Task: estimate the HSE03 result for Sc2Se2Te in #166.
Answer: calculated direct band gap 2.168 eV

Q: What does HSE06@PBE give for GeN4Si2 in #6?
A: The calculated direct band gap is 5.169 eV.